First-principles data

DD-PBE0 on HSE06 geometries run on 4H-SiC in P63mc, Tc on Si's site, 4H polytype, charge +1, spin 1, on the quasi-cubic site of Si, about C3v symmetry, nucleus: C with 3 Si at 1.90 Å and 1 Tc at 1.99 Å, 1.99 Å from the atom with the most spin finished: isotropic HFCC for ¹³C = -12.4 MHz, axial component b of the carbon-13 hyperfine tensor (A∥ = a + 2b) = -1.09 MHz, site spin magnetisation (Voronoi-cell integration) = 0.042 electrons
DD-PBE0 on HSE06 geometries run on cubic diamond (C), substitutional platinum impurity, charge -1, spin 3/2, about Td symmetry, nucleus: C with 3 C at 1.49 Å and 1 Pt at 1.88 Å, 1.88 Å from the atom with the most spin, mean of 4 alike finished: isotropic HFCC for ¹³C = 7.65 MHz, axial component b of the carbon-13 hyperfine tensor (A∥ = a + 2b) = 11.0 MHz, site spin magnetisation (Voronoi-cell integration) = 0.289 electrons